Calculated properties

Within DFT (r2SCAN), RuCaGe4 (space group I4/mcm) is found to have a bulk modulus of 67 GPa.